Formula & System & Theory & Remark & C 1s core ionization energy (relative to the vacuum level of the surface with no adsorbate, calibrated using one experimental peak) [eV] \\
\hline
(101) surface of α-cristobalite SiO$_{2}$ with a single-silanol density of 4.9 nm⁻² & C atom (in C3H7Cl3MoO; bonded to H, O and 2 C) of the adsorbed product of the step O-MoCl4* + iPrOH → O-MoCl3(OiPr)* + HCl (earlier: MoCl5 binds at O-H and loses Cl as HCl), surface coverage 0.61 nm⁻² & HSE06 ΔSCF on r2SCAN+rVV10 geometries & its lab check passed, but had no case like this; the product may have lower forms & 292.46 \\